crystal  functional  remark  mean normal stress (positive in compression) [GPa]
C73H27 glass (density 2.692 g/cm³)  r²SCAN+rVV10  a learned potential made the glass  19